{"formula": "HfMn2P2", "sg": "I4/mmm, #139", "xc": "DFT-LDA", "electronic DOS in a window of about ±0.4 eV centered on the Fermi energy [states/eV per atom]": 0.724}
{"formula": "B2 cobalt aluminide", "xc": "HSE", "electronic DOS in a window of about ±0.4 eV centered on the Fermi energy [states/eV per atom]": 0.254}
{"formula": "ordered Mo0.5W0.5B2", "sg": "R3m, #160", "case": "(1,1) superlattice", "xc": "r²SCAN", "electronic DOS in a window of about ±0.4 eV centered on the Fermi energy [states/eV per atom]": 0.276}
{"formula": "Nb2Mo2C3", "sg": "R-3m, #166", "case": "(2,2) superlattice", "xc": "HSE", "electronic DOS in a window of about ±0.4 eV centered on the Fermi energy [states/eV per atom]": 0.356}
{"formula": "Zr2Ge", "sg": "I4/mcm, #140", "xc": "DFT-LDA", "electronic DOS in a window of about ±0.4 eV centered on the Fermi energy [states/eV per atom]": 0.608}
{"formula": "Na2TiAlTe4", "sg": "P-3m1, #164", "case": "(1,1) superlattice", "xc": "r²SCAN+SOC", "electronic DOS in a window of about ±0.4 eV centered on the Fermi energy [states/eV per atom]": 0.308, "highest spin magnetic moment among all atomic sites [Bohr magnetons]": 0.931, "maximum magnitude of the site-projected orbital moment [Bohr magnetons]": 0.020}
{"formula": "Ba2Au2In", "sg": "Immm, #71", "xc": "r²SCAN", "electronic DOS in a window of about ±0.4 eV centered on the Fermi energy [states/eV per atom]": 0.588}
{"formula": "B19 NbPt", "xc": "r²SCAN", "electronic DOS in a window of about ±0.4 eV centered on the Fermi energy [states/eV per atom]": 0.786}